DFT results

r2SCAN run on ordered Al0.5In1.5S3 (R3), Al-site Pb (Pb_Al), 1-in-4 replacement finished: total spin moment per cell = 0.926 μB, maximum site-projected spin moment = 0.127 μB
r2SCAN run on CsO3Cl (Pmn21), (100) surface, 13.1 Å film finished: CBM depth below vacuum = 0.8 eV
HSE06 run on ordered Cd0.5Zn0.5Se0.5Te0.5 (11-20) surface (R3m), film thickness 6.4 Å finished: CBM depth below vacuum = 3.5 eV
PBEsol run on Ca2ClN (11-20) surface (R-3m), film thickness 10.9 Å finished: CBM depth below vacuum = 1.6 eV
LDA run on Fe3Mn (P-6m2), neutral Fe-site vacancy (V_Fe) (next to 12 Fe), in the manganese-rich limit, using a cell of 36 atoms finished: defect formation enthalpy ΔHf = 2.5 eV
PBE run on ordered Hf0.5Zr0.5Au2 (100) surface (C2/m), film thickness 17.4 Å finished: E_vac − EF = 4.7 eV
MACE-MPA-0 (machine-learned potential) run on low cristobalite (O2Si), (001)-oriented surface, film thickness 8.8 Å finished: surface energy γ = 1.9 J/m2; vs lab value: O2Si (amorphous, fused silica): mean surface energy 0.3 J/m² (approximate, solid-vapour)
PBE run on Ga3S2Se, 2D form finished: enthalpy of mixing from the two-dimensional end members GaSe and GaS of the same structure type = 3.142 meV atom⁻¹